Calculated properties

We ran TPSS on TiV2MoN4 (P-3m1, trigonal) (ordering with P-3m1 symmetry, 18% of pairs unlike) (remark: doubtful: it includes the strain energy of another functional's geometry) and found that its E − E(P3m1 order, 9% unlike pairs) is -19.88 meV/atom.